Calculated properties

Ag$_2$P$_3$ (C2/m, #12), H interstitial (H$_{\mathrm{i}}$) | DFT (r2SCAN) | E$_{bind}$ (single H interstitial) -0.94 eV | change in cell volume induced by one extra hydrogen atom 4.2 Å3 | M$_{tot}$(host cell + one H atom) − M$_{tot}$(host cell) 0.00 μB
InIrO4 (P2/c) | DFT (r2SCAN) | density ρ 8.72 g/cm^3 | formation energy with respect to competing phases 81 meV/atom | energy of cohesion 4.65 eV/atom | N(E$_F$) 0.37 per eV per atom
La$_4$SiO$_2$ (R$\bar{3}$m, #166) | DFT (r2SCAN) (remark: the magnetic order is undecided) | largest site-resolved magnetic moment 0.10 μB | magnetisation μ$_{0M}$ 0.07 T | magnitude of the spin polarization at the Fermi level 3 %
Lu2Mn2O7 (Fd-3m) | r²SCAN+U | ΔH$_f$ -2.89 eV/atom
TaReSi (110) surface (Ima2, #46) | DFT (r2SCAN) | vacuum work function 4.25 eV
MnPd$_5$Ge (P4/mmm, #123) | DFT (r2SCAN) | calculated bandgap 0.00 eV
orthorhombic platinum silicide (Pnma, #62) | hybrid DFT (HSE06) | calculated bandgap 0.00 eV [observed: band gap 0 eV (B31, a metal, no gap)]
CdZnGe$_2$P$_4$ (I$\bar{4}$, #82) | DFT (r2SCAN) | density ρ 4.39 g/cm^3 | formation energy with respect to competing phases 11 meV/atom | energy of cohesion 3.20 eV/atom
ZrSnTe$_4$ (Cmc2$_1$, #36) | r²SCAN+rVV10 | ΔH$_f$ -0.64 eV/atom
Mg$_3$ZnS$_4$ (P$\bar{4}$3m, #215) | G0W0 with spin-orbit coupling | calculated bandgap 4.91 eV
Ba2BiSb2 (Immm) | r²SCAN+rVV10 | ΔH$_f$ -1.02 eV/atom
Zr2SnN (P63/mmc), (10-10) surface | DFT (r2SCAN) | adsorption energy of intact H$_2$O (r²SCAN) -0.79 eV